DFT results

At the DFT-HSE06 level, Cr at the Si position in Si2Ti (space group #153) (1 in 18) shows a substitutional energy of 3.06 eV.
At the DFT-HSE06 level, Mg2Sc2Pt3 (space group R-3m) (remark: doubtful: it includes the strain energy of another functional's geometry) shows an E_form of -1.13 eV atom⁻¹.
According to SevenNet-0 (machine-learned potential), AgZn6Zr2 (space group #191) has a bulk modulus K of 91 GPa.
According to DFT-PBEsol, Zr3CP (space group Cmcm) has a DOS within ~0.2 eV of E_F of 0.408 states/eV per atom.
According to HSEsol, an AgTi2(100) slab (space group #139) (4.4 Å film) has a calculated E_gap of 0.00 eV.
At the DFT-PBEsol level, GeSiV (space group #151) shows an E_form of -0.40 eV atom⁻¹.
At the DFT-HSE06 level, an Ag2PdSn(11-20) slab (space group #187) (6.0 Å film) (remark: doubtful: it includes the strain energy of another functional's geometry) shows a surface energy γ of 0.59 J m-2.
At the rMS-RPBEl level, an AuFe2Pt(110) slab (space group #123) (3.8 Å film) (remark: doubtful: it includes the strain energy of another functional's geometry) shows a surface energy γ of 1.78 J m-2.
At the PBEsol+DMFT level, ErNi2P2 (space group I4/mmm) shows a highest long-lived on-site d-electron moment in the paramagnetic (PM) phase of 0.031 μB and a maximum instantaneous local moment of a d shell of 0.962 μB.
At the r2SCAN0 level, the neutral H interstitial in Ga2RaSe6Si (space group #1) (30-atom cell) (remark: doubtful) shows a calculated max. energy gap near E_F of 2.635 eV.
At the DFT (LDA) level, Se substituting for Cl (site 2 of 2) in RbCl (space group R3m) (1 in 14) (remark: doubtful: it includes the strain energy of another functional's geometry) shows a substitutional energy of 3.81 eV.
At the DFT-r2SCAN level, a neutral missing Cu atom (next to 4 Au and 8 Cu) in AuCu4 (space group #71) (35-atom cell, Cu-rich) shows an energy of formation of 0.77 eV.
According to DFT-HSE06, a neutral Pd-on-Sb antisite (site 3 of 3) in PdPt3Sb4Sr2 (space group #115) (30-atom cell, from the pure elements) (remark: doubtful: it includes the strain energy of another functional's geometry) has an energy of formation of 1.64 eV.
According to DFT-PBEsol, a Ge6TaTi2(001) slab (space group #21) (6.7 Å film) has an E_vac − E_F of 4.21 eV.
At the MS2 level, Cs5AuO2Te (space group P4/mmm) shows a m_e* of 1.05 mₑ.
At the DFT-r2SCAN level, a Ga2SSi(110) slab (space group #122) (7.8 Å film) shows a surface energy γ of 0.76 J m-2.
At the HSE12s level, a neutral Hf-on-Fe antisite in Fe4HfPd (space group #216) (24-atom cell) shows a DOS within ~0.4 eV of E_F of 0.374 states/eV per atom, a spin polarization near the Fermi level of -26.93 %, a cell spin magnetic moment of 43.37 μB and a highest spin magnetic moment among all atomic sites of 3.375 μB.
At the BEEF-vdW level, VGaO3 (space group Cmcm) (remark: not the ground state; doubtful: it includes the strain energy of another functional's geometry) shows an E_form of -1.96 eV atom⁻¹.
At the DFT (LDA) level, Br substituting for Se (next to 2 Cd and 2 Zn) in Cd3Zn5S5Se3 (space group Cm) (1 in 6) (remark: doubtful: it includes the strain energy of another functional's geometry) shows a substitutional energy of 0.93 eV.
At the r2SCAN+D3(BJ) level, Al at the Pt position in Br2I2Pt (space group #12) (1 in 5) shows a lattice parameter along the a axis of 8.331 angstrom, a unit cell dimension b of 9.176 angstrom, a cell length c of 3.959 angstrom, a mean dopant-site bond length (CN = 6) of 2.661 angstrom and an atomic volume change ΔΩ/Ω_0 of 0.674 %.
According to PET-OMat-S (machine-learned potential), Hf2Ru6C (space group Fm-3m) has an isotropic shear modulus μ (Hill approximation) of 98.11 GPa, a VRH-averaged elastic modulus E of 259.5 GPa, a stiffness matrix element C11 of 316.7 GPa, a stiffness matrix element C12 of 207.7 GPa, a stiffness matrix element C44 of 145.3 GPa and a Poisson's ratio ν_H in the Hill approximation of 0.323.
At the OFR2 level, Zr at the La position in Ba2LaO6Ta (space group #148) (1 in 4) (remark: doubtful: it includes the strain energy of another functional's geometry) shows a substitutional energy of 0.78 eV.
At the DFT-PBEsol level, a neutral Sn-on-Si antisite (next to 2 Ge and 2 Si) in GeSi2Sn (space group #24) (32-atom cell, from the pure elements) shows an energy of formation of 0.11 eV.
At the DFT-PBEsol level, an As4MoV(010) slab (space group #8) (4.9 Å film) shows an E_vac − E_F of 4.55 eV.